Calculated properties

At the LAK + Landauer transport level, the L12 Al3Sc(111) / 1 atomic plane of rock-salt TiN(001) / L12 Al3Sc(111) junction (bottom/middle/top, coincidence cell of 3:10:3 surface cells, strained by ≤ 2.3%, parallel close-packed rows, top and bottom leads aligned) (remark: the same calculation in r2SCAN missed its lab check on sharp joins of pure metals; an idealized interface) shows an areal resistance of 1.78 fΩ m², an average electron reflection coefficient of 49.0 % and an area-normalized Landauer conductance of 0.2761 ×10¹⁵ S/m².